Simulation summary

With RPBE//rev-vdW-DF2, we obtain for SiH$_4$ coadsorbed with acac on Ir(211) (acac preadsorbed at 1.6 nm⁻²) (1.82 nm² cell, acac: acetylacetonate) (remark: the same calculation in rev-vdW-DF2 missed its lab check on clean surfaces; the layer rearranges into a lower form than its reference; it may split as it lands; the search may have missed a lower arrangement of the layer) an energy of adsorption (negative = exothermic) of 0.14 eV.